When a Ga atom (bonded to 4 O; 3.08 Å from the defect) at an O vacancy holding two H (charge 0; as two H on metals; the missing O was bonded to 2 Ga and 1 Zn; nearest metals Ga at 1.7 Å, Ga at 2.9 Å, Ga at 3.1 Å, Zn at 3.6 Å and Ga at 3.7 Å) in a-GaZnO (Ga:Zn = 1:1) is calculated with r²SCAN (remark: such values missed their lab check; a learned potential made the glass; includes a lasting rearrangement of the glass), the ⁷¹Ga quadrupole coupling C_Q (eQV_zz/h) is -15.5 MHz and the asymmetry parameter of the nuclear quadrupole interaction is 0.83.
When a Ga atom (bonded to 5 O; 3.05 Å from the defect) at interstitial H (charge -1; as H on metal; nearest metals Ga at 1.6 Å, In at 2.1 Å, Ga at 3.0 Å, Ga at 3.0 Å and Ga at 3.3 Å) in a-InGaO (In:Ga = 1:5) is calculated with HSE06 on r2SCAN geometries (remark: such values missed their lab check; a learned potential made the glass; usually not the lowest form at this charge), the ⁷¹Ga quadrupole coupling C_Q (eQV_zz/h) is 23.9 MHz.
We ran r²SCAN on a Ga atom (bonded to 4 O; 3.15 Å from the defect) at an O vacancy holding one H (charge -1; as H on metal; the missing O was bonded to 1 In and 2 Ga; nearest metals In at 1.5 Å, Ga at 2.1 Å, Ga at 2.1 Å, In at 3.2 Å and Ga at 3.4 Å) in a-InGaO (In:Ga = 2:1) (remark: such values missed their lab check; a learned potential made the glass; the structure isn't a minimum in HSE06; it may ionize in a larger cell; metals trap two of the electrons, and in HSE06 such forms are almost never as stable as charge +1) and found that its ⁷¹Ga quadrupole coupling C_Q (eQV_zz/h) is 21.3 MHz and its asymmetry parameter of the nuclear quadrupole interaction is 0.74.
We ran r2SCAN with semicore states on a Ga atom (bonded to 4 O at 1.83 to 1.89 Å) (the higher in coupling of 2 such) in amorphous In-Ga-Zn-O (In:Ga:Zn = 1:4:1) (defect-free quenched configuration #4) (remark: such values missed their lab check; a learned potential made the glass) and found that its ⁷¹Ga quadrupole coupling C_Q (eQV_zz/h) is 17.1 MHz.